DFT results

Crystal & Symmetry & Method & Remark & Electron effective mass [mₑ] \\
\hline
ordered Cd$_{0.75}$Zn$_{0.25}$S$_{0.75}$Se$_{0.25}$ & No. 38 & LDA & - & 0.09 \\
KYSiSe2S2 & P21 & LDA & doubtful & 1.47 \\